Computed values

Crystal & Symmetry & System & Theory & Atomic spin population (Voronoi partitioning) [electrons] & Integrated d spin density inside the atomic PAW sphere [electrons] \\
\hline
monoclinic HfO2 & P21/c & Sc on Hf's site next to a vacancy of O, charge +2, spin 1/2, on the O site with 3 Hf at a mean 2.08 Å, about C1 symmetry, nucleus: Hf with 7 O at 2.03 to 2.23 Å, 2.19 Å from the atom with the most spin & HSE06 & -0.009 & -0.009 \\